1. rhombohedral Ti2SbTe2 (#166), 2D sheet, 3 layers: r²SCAN+D3(BJ) average DOS within approximately ±0.2 eV of the Fermi level 0.598 states/eV per atom
2. tetragonal Sc2ZnAl2 (#127): DFT (LDA) (remark: doubtful) average DOS within approximately ±0.2 eV of the Fermi level 0.419 states/eV per atom
3. rhombohedral Hf2GaN (#166): DFT-HSE06 average DOS within approximately ±0.2 eV of the Fermi level 0.291 states/eV per atom, mean Fermi velocity ⟨vF⟩ 6.297 10⁵ m/s
4. orthorhombic ZrCoSi (#62), (010)-oriented surface, 7.6 Å film: DFT (LDA) average DOS within approximately ±0.2 eV of the Fermi level 0.897 states/eV per atom
5. hexagonal Y3NiIn2Ga3 (#189), (10-10)-oriented surface, 12.3 Å film: BEEF-vdW average DOS within approximately ±0.2 eV of the Fermi level 0.590 states/eV per atom
6. monoclinic CoMnS3 (#11), (010)-oriented surface, 6.5 Å film: DFT-PBEsol (remark: doubtful) average DOS within approximately ±0.2 eV of the Fermi level 0.711 states/eV per atom, spin polarization near EF -1.65 %, largest atomic spin magnetic moment 1.768 μB
7. hexagonal ScPo (#194), (11-20)-oriented surface, 6.0 Å film: BEEF-vdW average DOS within approximately ±0.2 eV of the Fermi level 0.882 states/eV per atom
8. orthorhombic ordered Hg0.5Zn0.5Se0.5Te0.5 (#31): DFT (LDA) average DOS within approximately ±0.2 eV of the Fermi level 0.018 states/eV per atom, Hill shear modulus 20.35 GPa, Hill Young's modulus EH 54.32 GPa, VRH Poisson's ratio 0.335, polycrystalline longitudinal elastic wave velocity vl 3.376 km s⁻¹, polycrystalline shear wave velocity 1.683 km s⁻¹
9. orthorhombic LaIrIn2 (#63), (010)-oriented surface, 10.2 Å film: rev-vdW-DF2 average DOS within approximately ±0.2 eV of the Fermi level 0.626 states/eV per atom
10. orthorhombic Au2Ag3Cu2 (#65): DFT-HSE06 average DOS within approximately ±0.2 eV of the Fermi level 0.224 states/eV per atom
11. Mn2CoZn, thin film exposing the (110) face, about 8 Å thick, with Hg for the outermost Zn: DFT-PBEsol (remark: doubtful) average DOS within approximately ±0.2 eV of the Fermi level 1.052 states/eV per atom, spin polarization near EF -18.93 %, largest atomic spin magnetic moment 3.343 μB
12. orthorhombic Co5Ga6 (#71), (001)-oriented surface, 6.0 Å film: DFT-PBEsol average DOS within approximately ±0.2 eV of the Fermi level 0.732 states/eV per atom
13. MnCo2 (Cmcm), (010) surface, 6.3 Å film: DFT-HSE06 average DOS within approximately ±0.2 eV of the Fermi level 0.235 states/eV per atom, spin polarization near EF -10.01 %, largest atomic spin magnetic moment 3.753 μB
14. tetragonal Co5Ga4Ge (#123), (101)-oriented surface, 11.1 Å film: DFT-r2SCAN average DOS within approximately ±0.2 eV of the Fermi level 0.417 states/eV per atom, spin polarization near EF 14.87 %, largest atomic spin magnetic moment 1.813 μB
15. tetragonal Ru4Pt3 (#139), (110)-oriented surface, 9.5 Å film: DFT-PBEsol average DOS within approximately ±0.2 eV of the Fermi level 1.114 states/eV per atom
16. orthorhombic MnAl2 (#70), (010)-oriented surface, 7.9 Å film: DFT (LDA) average DOS within approximately ±0.2 eV of the Fermi level 0.675 states/eV per atom, spin polarization near EF -58.28 %, largest atomic spin magnetic moment 2.407 μB
17. full-Heusler ScPd2Pb: DFT-HSE06 average DOS within approximately ±0.2 eV of the Fermi level 0.367 states/eV per atom, mean Fermi velocity ⟨vF⟩ 7.069 10⁵ m/s
18. monoclinic LaY5Sb6 (#12), (010)-oriented surface, 13.1 Å film: DFT-PBEsol average DOS within approximately ±0.2 eV of the Fermi level 0.319 states/eV per atom
19. V3Ru (Cmcm), (001) surface, 4.2 Å film: DFT-HSE06 average DOS within approximately ±0.2 eV of the Fermi level 0.829 states/eV per atom
20. Ti5Ru6As, (001) film, about 13 Å thick (on the ordered crystal's own axes), with Hf for the outermost Ti: DFT-PBEsol average DOS within approximately ±0.2 eV of the Fermi level 0.583 states/eV per atom
21. rhombohedral BaPdAg2 (#166), (11-20)-oriented surface, 9.3 Å film: DFT-HSE06 average DOS within approximately ±0.2 eV of the Fermi level 0.418 states/eV per atom
22. Fe2TlSe2 (I4/mmm), (100) surface, 7.2 Å film: DFT-PBEsol average DOS within approximately ±0.2 eV of the Fermi level 0.683 states/eV per atom, spin polarization near EF -43.19 %, largest atomic spin magnetic moment 2.577 μB
23. tetragonal Zr4PtSi (#124), (101)-oriented surface, 4.2 Å film: DFT-PBEsol average DOS within approximately ±0.2 eV of the Fermi level 1.236 states/eV per atom
24. hexagonal Ta2RuFe3 (#194), (10-10)-oriented surface, 12.4 Å film: DFT (LDA) average DOS within approximately ±0.2 eV of the Fermi level 1.484 states/eV per atom, spin polarization near EF -11.78 %, largest atomic spin magnetic moment 2.161 μB